Computed values

Zr4GaSb (space group P4/mcc)
functional: r2SCAN
reflectance at 450 nm: 46 %
reflectance at 550 nm: 52 %
reflectance at 633 nm: 51 %
reflectance at 650 nm: 51 %

Nb2Pd9Ga (space group P4/mmm)
functional: r2SCAN
reflectance at 450 nm: 60 %
reflectance at 550 nm: 64 %
reflectance at 633 nm: 62 %
reflectance at 650 nm: 62 %

Nb2PtBe2 (space group P4/mbm)
functional: r2SCAN
reflectance at 450 nm: 58 %
reflectance at 550 nm: 55 %
reflectance at 633 nm: 56 %
reflectance at 650 nm: 56 %

La2Ni4RhSb3 (space group P-4m2)
functional: r2SCAN
reflectance at 450 nm: 43 %
reflectance at 550 nm: 44 %
reflectance at 633 nm: 46 %
reflectance at 650 nm: 47 %

HgSnPo (space group P4/nmm)
functional: r2SCAN+rVV10
reflectance at 450 nm: 65 %
reflectance at 550 nm: 66 %
reflectance at 633 nm: 67 %
reflectance at 650 nm: 67 %

Ta2TeSe2 (space group C2/m)
functional: r2SCAN+rVV10
reflectance at 450 nm: 33 %
reflectance at 550 nm: 36 %
reflectance at 633 nm: 37 %
reflectance at 650 nm: 38 %

YNiRu2Ga4 (space group R-3m)
functional: r2SCAN
reflectance at 450 nm: 55 %
reflectance at 550 nm: 54 %
reflectance at 633 nm: 56 %
reflectance at 650 nm: 57 %

Sr4In5Ge2 (space group P2/m)
functional: r2SCAN
reflectance at 450 nm: 53 %
reflectance at 550 nm: 50 %
reflectance at 633 nm: 47 %
reflectance at 650 nm: 47 %

Au4GeBi (space group F-43m)
functional: r2SCAN
reflectance at 450 nm: 56 %
reflectance at 550 nm: 53 %
reflectance at 633 nm: 55 %
reflectance at 650 nm: 56 %

RuSn2 (space group I4/mcm)
functional: r2SCAN
reflectance at 450 nm: 41 %
reflectance at 550 nm: 38 %
reflectance at 633 nm: 44 %
reflectance at 650 nm: 47 %

Y3Mg3Ir2Ga (space group P-62m)
functional: r2SCAN
reflectance at 450 nm: 58 %
reflectance at 550 nm: 58 %
reflectance at 633 nm: 60 %
reflectance at 650 nm: 60 %

AgAuBi (space group P4/nmm)
functional: r2SCAN
reflectance at 450 nm: 70 %
reflectance at 550 nm: 71 %
reflectance at 633 nm: 77 %
reflectance at 650 nm: 79 %

ZrCu4Zn4 (space group I4/mmm)
functional: r2SCAN
reflectance at 450 nm: 57 %
reflectance at 550 nm: 61 %
reflectance at 633 nm: 62 %
reflectance at 650 nm: 61 %

Ca2Cu4InGa3 (space group P-4m2)
functional: r2SCAN
reflectance at 450 nm: 65 %
reflectance at 550 nm: 72 %
reflectance at 633 nm: 70 %
reflectance at 650 nm: 69 %

Y2CuAl (space group Amm2)
functional: r2SCAN
reflectance at 450 nm: 36 %
reflectance at 550 nm: 56 %
reflectance at 633 nm: 61 %
reflectance at 650 nm: 61 %

CaMnCuC (space group P4/nmm)
functional: r2SCAN
reflectance at 450 nm: 37 %
reflectance at 550 nm: 48 %
reflectance at 633 nm: 52 %
reflectance at 650 nm: 50 %

ordered Ba0.2Sr0.8Mg (space group P4/mmm)
functional: r2SCAN
reflectance at 450 nm: 58 %
reflectance at 550 nm: 60 %
reflectance at 633 nm: 53 %
reflectance at 650 nm: 52 %

CaLaIn4 (space group F-43m)
functional: r2SCAN
reflectance at 450 nm: 59 %
reflectance at 550 nm: 55 %
reflectance at 633 nm: 61 %
reflectance at 650 nm: 63 %

ZrIrPdGa (space group F-43m)
functional: r2SCAN
reflectance at 450 nm: 40 %
reflectance at 550 nm: 39 %
reflectance at 633 nm: 45 %
reflectance at 650 nm: 46 %

Pd2ZnIn (space group P4/mmm)
functional: r2SCAN
reflectance at 450 nm: 35 %
reflectance at 550 nm: 48 %
reflectance at 633 nm: 74 %
reflectance at 650 nm: 78 %

La5As4S (space group Immm)
functional: r2SCAN+rVV10
reflectance at 450 nm: 30 %
reflectance at 550 nm: 31 %
reflectance at 633 nm: 33 %
reflectance at 650 nm: 33 %

La4IrTe3 (space group Cmmm)
functional: r2SCAN+rVV10
reflectance at 450 nm: 35 %
reflectance at 550 nm: 31 %
reflectance at 633 nm: 26 %
reflectance at 650 nm: 25 %

Ac2AgAu3 (space group Pmm2)
functional: r2SCAN
reflectance at 450 nm: 54 %
reflectance at 550 nm: 73 %
reflectance at 633 nm: 76 %
reflectance at 650 nm: 76 %

NbMn4Zn (space group F-43m)
functional: r2SCAN
reflectance at 450 nm: 58 %
reflectance at 550 nm: 63 %
reflectance at 633 nm: 65 %
reflectance at 650 nm: 65 %